{"compound": "Pb3SeTe2", "space_group": "Immm, orthorhombic", "system": "(001) surface plane, 13.4 Å film", "method": "WC", "remark": "doubtful: it includes the strain energy of another functional's geometry", "surface energy [J/m2]": 0.36}
{"compound": "Li3CuCl4", "space_group": "R3m", "system": "(11-20) surface, 3.8 Å film", "method": "PBEsol", "surface energy [J/m2]": 0.20}
{"compound": "LuS2Tl", "space_group": "R-3m, rhombohedral", "system": "(11-20) surface plane, 3.9 Å film", "method": "CHGNet 0.3.0 (machine-learned potential)", "surface energy [J/m2]": 0.38}
{"compound": "MgCd2Se2Te", "space_group": "P3m1", "system": "(11-20) surface, 6.6 Å film", "method": "rMS-RPBEl", "remark": "doubtful: it includes the strain energy of another functional's geometry", "surface energy [J/m2]": 0.24}